Simulation summary

| Crystal | Symmetry | Theory | Result |
|---|---|---|---|
| ScHf4CoPd14 | P4/m | DFT (PBEsol) | density 12.58 g/cm³; energy above competing phases 25 meV/atom; states at Fermi level 0.24 per eV per atom |
| Bi2Mg10Te7 | Imm2, orthorhombic | r2SCAN+rVV10 | density 4.13 g/cm³; energy above competing phases 37 meV/atom; cohesive energy 2.95 eV/atom |
| BaCrMoTe4 | P-1, triclinic | r2SCAN meta-GGA | density 6.22 g/cm³; cohesive energy 3.68 eV/atom; states at Fermi level 0.229 per eV per atom |
| Ta3Te | P4/nmm, tetragonal | r2SCAN meta-GGA | density 13.14 g/cm³; energy above competing phases 17 meV/atom; cohesive energy 6.73 eV/atom; states at Fermi level 0.64 per eV per atom |
| Hf3Co4Pd2In3 | I4/mmm, tetragonal | r2SCAN meta-GGA | density 11.47 g/cm³; energy above competing phases -10 meV/atom; cohesive energy 4.90 eV/atom; states at Fermi level 0.25 per eV per atom |
| Ti3RuGa2Ge3 | Amm2, orthorhombic | r2SCAN meta-GGA | density 7.04 g/cm³; energy above competing phases 202 meV/atom; cohesive energy 4.57 eV/atom; states at Fermi level 0.56 per eV per atom |
| InZr2SiN5 | P21/m, monoclinic | r2SCAN meta-GGA | density 5.84 g/cm³; cohesive energy 5.92 eV/atom |
| LiBaNi2Al4O11 | R-3m, rhombohedral | r2SCAN meta-GGA | density 4.87 g/cm³; cohesive energy 5.63 eV/atom |